| crystal | space group | system | theory | remark | isotropic component of the germanium-73 hyperfine tensor [MHz] | ⁷³Ge dipolar hyperfine constant T (A∥ = a_iso + 2T) [MHz] |
|---|---|---|---|---|---|---|
| α-quartz GeO₂ | P3₁21, No. 152 | Hf substituting for Ge complexed with P substituting for Ge, charge 0, spin 1/2, about C1 symmetry, nucleus: Ge with 3 O at 1.77 to 1.79 Å, with the most spin | DD-PBE0 on HSE06 geometries | this charge is never the stable one; the isotropic part lacks core polarization | -856 | -20.7 |